DFT results

LDA gives hexagonal CSScY in P63mc, No. 186 an E_f of -1.42 eV/atom.